DFT results

| compound | method | remark | dimerization energy per dimer, negative if bound [eV] |
|---|---|---|---|
| gaseous GaBr3 | ωB97M-V//r2SCAN+rVV10 | only r2SCAN+rVV10 has a lab check's verdict | -0.89 |